Simulation summary

amorphous form of InGaZnO<sub>4</sub>, O atom (bonded to 1 Ga and 3 Zn; 3.87 Å from the defect) at interstitial H (charge -1; as a hydroxyl; nearest metals In at 2.6 Å, Zn at 2.6 Å, Ga at 2.7 Å, In at 2.7 Å and In at 2.7 Å) by HSE06 on r2SCAN geometries (remark: such values missed their lab check; a learned potential made the glass; metals trap two of the electrons, and in HSE06 such forms are almost never as stable as charge +1) → C_Q(¹⁷O) -2.29 MHz